Crystal, Case, Method, Remark, Binding energy Eb of the zirconium 3d5/2 level with respect to the vacuum level of the surface without adsorbates (calibrated to one measured line) [eV]
bare monoclinic ZrO2(-111), "surface Zr atom (bonded to 6 O, and to O of the adsorbate; 1.0 Å below the adsorbate-free surface's top heavy atom; one of 2 alike) beside intact adsorbed hexafluoroacetylacetone (enol), coverage 0.75 per nm²", r2SCAN ΔSCF on r2SCAN+rVV10 geometries, "its lab check passed, but had no case like this; its calibration, in a metal, may not carry over; at best metastable, as a reacted form is lower; less sure for a transition metal in a compound", 186.87